First-principles data

Calculations on Pd3S2Sn2 in R-3m with r2SCAN meta-GGA yield a formation enthalpy of -0.4 eV per atom. With r2SCAN meta-GGA, we obtain for ScZn2Ge in P4/mmm a formation enthalpy of -0.4 eV per atom. With r2SCAN meta-GGA, we obtain for ordered BaZr0.5Ti0.5O3 in P4mm a formation enthalpy of -3.5 eV per atom. With vdW-DF-cx, we obtain for Ag2BrCl in P4mm a formation enthalpy of -0.3 eV per atom. Calculations on LiPbSb in F-43m with r2SCAN meta-GGA yield a formation enthalpy of -0.3 eV per atom. Calculations on SrGa2O4 in Pnma with r2SCAN meta-GGA yield a formation enthalpy of -2.4 eV per atom. Calculations on Na2SiN2 in Pbcn with r2SCAN meta-GGA yield a formation enthalpy of -0.8 eV per atom. With r2SCAN+rVV10, we obtain for NaAlSeS in Ima2 a formation enthalpy of -1.3 eV per atom. With r2SCAN meta-GGA, we obtain for Ba8HfO24Sn7 in I4/mmm a formation enthalpy of -2.6 eV per atom. With r2SCAN meta-GGA, we obtain for BaF6LuNa in P312 a formation enthalpy of -4.0 eV per atom. Calculations on LaNPt in P4/mmm with r2SCAN meta-GGA yield a formation enthalpy of -1.1 eV per atom. Calculations on Br3CsHg in P3121 with r2SCAN+rVV10 yield a formation enthalpy of -1.2 eV per atom. Calculations on Na2Se3 in Cmc21 with r2SCAN+rVV10 yield a formation enthalpy of -0.8 eV per atom. Calculations on Cl3Sn in P312 with r2SCAN meta-GGA yield a formation enthalpy of -1.1 eV per atom. With r2SCAN meta-GGA, we obtain for HScSn in P-6m2 a formation enthalpy of -0.6 eV per atom. With HSE06+D3, we obtain for HfSe3 in P21/m a formation enthalpy of -1.2 eV per atom. With r2SCAN meta-GGA, we obtain for Al3GeMg in P4/nmm a formation enthalpy of -0.1 eV per atom. Calculations on PaRhGa2 in Cmcm with r2SCAN meta-GGA yield a formation enthalpy of -0.7 eV per atom. Calculations on ordered Mg0.5Cd0.5SiAs2 in P2221 with r2SCAN+rVV10 yield a formation enthalpy of -0.3 eV per atom. With r2SCAN+U, we obtain for orthorhombic perovskite F3MnNa a formation enthalpy of -3.0 eV per atom. With rev-vdW-DF2, we obtain for BiI2Mg in R-3m a formation enthalpy of -0.8 eV per atom. With r2SCAN+rVV10, we obtain for TlPbBi in P63mc a formation enthalpy of 0.1 eV per atom. Calculations on C2HgN2O2 in R-3m with r2SCAN+rVV10 yield a formation enthalpy of 0.4 eV per atom. With DFT-LDA, we obtain for ordered Mg0.5Zn0.5ThN2 in Pmc21 a formation enthalpy of -1.4 eV per atom. With r2SCAN+rVV10, we obtain for RbI3 in Pnma a formation enthalpy of -0.9 eV per atom. Measurements on it find a formation enthalpy of -82.8 kcal/mol (298 K). Calculations on In2S6Zn3 in P2/m with r2SCAN meta-GGA yield a formation enthalpy of -0.9 eV per atom. With r2SCAN meta-GGA, we obtain for BaNiSn3 in I4mm a formation enthalpy of -0.5 eV per atom. With r2SCAN meta-GGA, we obtain for BaZn2P2 in P-3m1 a formation enthalpy of -0.8 eV per atom. With r2SCAN+rVV10, we obtain for YHF in R-3m a formation enthalpy of -2.4 eV per atom. Calculations on Ti2MoCd in Fm-3m with r2SCAN+rVV10 yield a formation enthalpy of 0.0 eV per atom. Calculations on C2LuRe in P63/mmc with r2SCAN meta-GGA yield a formation enthalpy of -0.3 eV per atom. Calculations on OsSiV6 in Pm-3 with r2SCAN meta-GGA yield a formation enthalpy of -0.4 eV per atom.